Crystal & Symmetry & System & Functional & Remark & Result \\
\hline
BaMg2Pt & Cmcm & neutral Pt vacancy (V_Pt) & r2SCAN meta-GGA & - & change of the net moment by a vacancy 0.00 μB \\
Fe5Co6Si & Immm & - & r2SCAN meta-GGA & - & largest atomic moment 3.14 μB; magnetisation 2.18 T; size of the spin polarisation at Fermi level 5 %; lead of parallel spins over the best other order 157 meV per magnetic atom \\
NiAs-type NbS & P63/mmc & - & r2SCAN meta-GGA & - & bulk modulus 187 GPa \\
Al2IrO6 & P42/mnm & - & r2SCAN meta-GGA & - & elongation of the equilibrium shape 1.81; flatness of the equilibrium shape 1; mean surface energy of the equilibrium shape 1.252 J/m²; formation energy of a 5 nm particle -2.027 eV per atom \\
Ba8Bi4O17 & Cm & - & r2SCAN+rVV10 & - & energy of formation -2.25 eV per atom \\
Ho3GeTe2 & Fddd & - & r2SCAN+rVV10 & - & volume 27.1 Å³ per atom \\
CaSc2Te4 & R-3m & - & r2SCAN meta-GGA & - & shear modulus 15 GPa; Young's modulus 38 GPa \\
AcBi3S6 & P21/m & - & HSE06 hybrid DFT & - & computed least direct gap 1.91 eV; computed band gap with spin-orbit coupling 1.49 eV \\
Sc2TiN3 & Immm & - & r2SCAN meta-GGA & 100% if the elements aren't told apart & share of the equilibrium shape on its main form of face 66 % \\
KPt4Si4 & I422 & (100) surface & r2SCAN meta-GGA & - & surface energy 1.02 J/m² \\
Nb2B & I4/mcm & (101) surface & r2SCAN meta-GGA & - & work function 3.39 eV \\
Li2Pb2S3 & C2/m & - & HSE06+D3 & - & net moment 0.00 μB per atom \\
ZnAlSbTe & R3m & (11-20) surface, against: water & r2SCAN+rVV10 & - & semilocal ionisation energy 5.02 eV; semilocal electron affinity 3.42 eV \\
Th2S3-type Ti2O3 & Pnma & - & G₀W₀@r2SCAN & - & computed least direct gap by G0W0 with spin-orbit coupling 0.64 eV; computed excess of the least direct gap over the band gap by G0W0 with spin-orbit coupling 0.09 eV \\
BaCd2O3 & Pmmn & - & HSE06 hybrid DFT & - & computed band gap 1.81 eV \\
Pd6Au2Al & P42/mnm & - & r2SCAN meta-GGA & - & volume 15.3 Å³ per atom \\
AgCd2AlS4 & I-42m & - & r2SCAN+rVV10 & - & volume 22.9 Å³ per atom \\
HgZn2Te3 & Cc & - & r2SCAN meta-GGA & - & electronic permittivity by r2SCAN 9.30 \\
LaSn2 & Cmcm & - & r2SCAN+rVV10 & - & shear modulus 29 GPa; Young's modulus 74 GPa \\
LaHfPt & P4/nmm & - & r2SCAN meta-GGA & - & volume 25.4 Å³ per atom \\
Pr3Ni6Si2 & Im-3m & - & DFT (PBEsol) & - & volume 15.8 Å³ per atom \\
ZrTi15O32 & P-4m2 & - & r2SCANh & - & volume 11.5 Å³ per atom \\
MgHg2Se3 & Imm2 & (010) surface & HSE06, as a correction to r2SCAN+rVV10 & - & ionisation energy by HSE06 6.34 eV; electron affinity by HSE06 at the most stable face 5.37 eV \\
Y5S2 & C2/c & - & r2SCAN meta-GGA & - & density 4.60 g/cm³; energy above competing phases 171 meV/atom; cohesive energy 4.92 eV/atom; states at Fermi level 0.81 per eV per atom \\